| formula | case | method | remark | 0 K thermochemical threshold energy [eV] |
|---|---|---|---|---|
| the gas-phase dissociative electron attachment e⁻ + AsH2Br → AsHBr⁻ + H | - | ωB97M-V//ωB97X-D3(BJ) | not checked against measurements | 1.31 |
| process e⁻ + Ge(NH2)4 → Ge(NH2)3 + NH2⁻ (dissociative attachment, gas phase) | - | ωB97M-V//ωB97X-D3(BJ) | not checked against measurements | 3.09 |
| appearance of F⁺ from gaseous TaHF2 under electron impact (co-products: TaHF + 2 e⁻) | - | CCSD(T)//ωB97X-D3(BJ) | not checked against measurements; a ground state's spin is unsure | 24.26 |
| electron-induced dipolar dissociation of gaseous CClI into Cl⁻ and CI⁺ | - | r²SCAN-D4//ωB97X-D3(BJ) | not checked against measurements | 8.59 |
| gas-phase dissociative ionization e⁻ + GaMe3(C2H4) → GaMe3⁺ + C2H4 + 2 e⁻ | - | B2GP-PLYP-D3(BJ)//ωB97X-D3(BJ) | not checked against measurements | 8.75 |
| gas-phase dissociative electron attachment e⁻ + PH2(SMe) → PH2⁻ + SMe | - | CCSD(T)//ωB97X-D3(BJ) | not checked against measurements | 1.47 |
| gas-phase dissociative ionization e⁻ + TiF4(NCMe) → TiF3(NCMe) + F⁺ + 2 e⁻ | NCMe: acetonitrile | ωB97M-V//ωB97X-D3(BJ) | not checked against measurements | 22.67 |
| gas-phase dissociative electron attachment e⁻ + Ta(NtBu)(NMe2)2 → Ta(NtBu)(NMe2)⁻ + NMe2 | - | r²SCAN-D4//ωB97X-D3(BJ) | not checked against measurements | 3.37 |
| gas-phase dissociative electron attachment e⁻ + SiPhCl3 → SiPhCl2 + Cl⁻ | - | ωB97M-V//ωB97X-D3(BJ) | not checked against measurements | 1.23 |
| gas-phase dissociative ionization e⁻ + AsCl2(OEt) → AsCl(OEt) + Cl⁺ + 2 e⁻ | - | CCSD(T)//ωB97X-D3(BJ) | not checked against measurements | 16.30 |
| dissociative attachment process e + POF3 → O + PF3⁻ in the gas phase | - | r²SCAN-D4//ωB97X-D3(BJ) | not checked against measurements | 5.85 |
| gas-phase dissociative electron attachment e⁻ + SiF3(OPh) → SiF3 + OPh⁻ | - | ωB97M-V//ωB97X-D3(BJ) | not checked against measurements | 2.40 |